First-principles data

1. the gas-phase protolysis GeH2(OCH3)2 + CH3OH → GeH(OCH3)3 + H2: transition-state theory with Eckart tunneling on CCSD(T)//ωB97X-D3(BJ) (remark: the same calculation in ωB97M-V missed its lab check on rates; its basis overbinds saddles with such heavy atoms, so the barrier is probably too low) log10(k∞/cm³ molecule⁻¹ s⁻¹) at 100 °C -34.3, log10(k∞/cm³ molecule⁻¹ s⁻¹) at 200 °C -30.3, log10(k∞/cm³ molecule⁻¹ s⁻¹) at 300 °C -27.5, log10(k∞/cm³ molecule⁻¹ s⁻¹) at 400 °C -25.6
2. B diffusion along the Ru(0001)/N-terminated TiN(111) coincidence interface, matched at 16:13 surface cells, rotated by 13.9°, TiN strained by 0.3% and 0.3%: r2SCAN (remark: this method missed its lab check; an idealized interface) Arrhenius activation energy for diffusion along [2-1-10], including any point-defect formation term 1.41 eV, Arrhenius activation energy for diffusion along [01-10], including any point-defect formation term 1.41 eV, minimum activation energy over directions, referenced to bulk diffusion -0.34 eV, ΔQ + E_seg for the direction of lowest activation energy, with ΔQ = Qgb − Q_bulk -1.05 eV